Calculated properties

| Compound | Space group | Case | Theory | Result |
|---|---|---|---|---|
| goethite (iron oxyhydroxide) | Pnma | gap: HSE06, wavelength: 589, thickness: 500 | r2SCAN with independent particles and HSE06's gap | electronic permittivity by independent particles 4.67 |
| tetragonal PdCrF6 | I4/m | - | r2SCAN+U | largest atomic moment 2.38 μB; magnetisation 0.42 T; lead of parallel spins over the best other order 3 meV per magnetic atom |